formula & space group & system & functional & remark & formation energy [eV atom⁻¹] & expt. \\
\hline
Sr₂Co₄CuSb₃ & #115 & - & SevenNet-l3i5 (machine-learned potential) & - & -0.24 & - \\
Ba₃Zn₂Sn₄ & #12 & - & BEEF-vdW & doubtful: it includes the strain energy of another functional's geometry & -0.55 & - \\
Au₅FCl₄ & #139 & - & optB86b-vdW & doubtful: it includes the strain energy of another functional's geometry & 0.00 & - \\
GeP₂O₆F₂ & #147 & - & DFT-r2SCAN & doubtful: it includes the strain energy of another functional's geometry & -2.39 & - \\
strontium arsenide & #71 & - & DFT-PBEsol & - & -1.01 & Sr3As2 (phase not stated): formation enthalpy -147.3 kcal/mol (298 K) \\
Mn₂FeCo₄Ni₅ & #25 & - & BEEF-vdW & doubtful: it includes the strain energy of another functional's geometry & 0.00 & - \\
Sr₂RuZnO₆ & #87 & - & DFT-r2SCAN & - & -2.07 & - \\
Ti2CoAl3 & R-3m & - & DFT-r2SCAN & - & -0.45 & - \\
LaLuP₂ & #123 & - & PET-OMat-S (machine-learned potential) & - & -1.50 & - \\
MoFeIr2 & P4/mmm & - & RPA@PBEsol & doubtful: it includes the strain energy of another functional's geometry & -0.17 & - \\
LaAuZnBi₂ & #156 & - & DFT (LDA) & doubtful: it includes the strain energy of another functional's geometry & -0.41 & - \\
In₂Tl₂Al₃Sb₇ & #160 & - & DFT-r2SCAN & - & -0.13 & - \\
Hf2Ti2Cd2AlGa & Pmm2 & - & DFT-HSE06 & - & -0.21 & - \\
Hg₂SnSiAs₄ & #121 & - & optB88-vdW & doubtful: it includes the strain energy of another functional's geometry & 0.10 & - \\
SrPdSb₃ & #107 & - & r2SCAN+rVV10+SOC & - & -0.55 & - \\
CuInSb & #107 & - & HSE06+D3(BJ) & doubtful: it includes the strain energy of another functional's geometry & 0.14 & - \\
U₂RhCd₈ & #123 & - & DFT-HSE06 & doubtful: it includes the strain energy of another functional's geometry & 0.14 & - \\
Zn₂SnGeP₄ & #5 & C2 order & DFT-PBEsol & - & -0.19 & - \\
Pt₅Ni₄ & #12 & - & PET-OMat-S (machine-learned potential) & - & -0.07 & - \\
Bi₃SbTe₆ & #166 & R-3m order with 17% unlike pairs & MS-B86bl & doubtful: it includes the strain energy of another functional's geometry & -0.18 & - \\
NbHf2SiC4 & P3m1 & - & N12 & - & 0.03 & - \\
Cd₄ScAlO₇ & #194 & - & DFT (LDA) & doubtful: it includes the strain energy of another functional's geometry & -2.04 & - \\
Ta₄CuAgGa₂ & #6 & - & DFT-PBEsol & - & -0.03 & - \\
Nb₄Ga₃ & #191 & - & mBEEF & - & -0.32 & - \\
RuPd₄CoSi₃ & #38 & - & N12 & - & -0.68 & - \\
AlPd₃ & #221 & - & PET-OMat-S (machine-learned potential) & - & -0.62 & - \\
Tl₂NbBr₂I₄ & #139 & - & DFT-HSE06 & doubtful: it includes the strain energy of another functional's geometry & -0.79 & - \\
Cu₆GaSb & #25 & - & AM05 & - & -0.01 & - \\
Li₂BaGeS₃Se & #8 & - & DFT-PBEsol & - & -1.26 & - \\
YFeNi₄ & #216 & - & PET-OMat-S (machine-learned potential) & - & -0.18 & - \\
SrMg₆Zn₄ & #187 & - & vdW-DF-C09 & - & -0.11 & - \\
CaCoNiGe₂ & #119 & - & PET-OMat-S (machine-learned potential) & - & -0.49 & - \\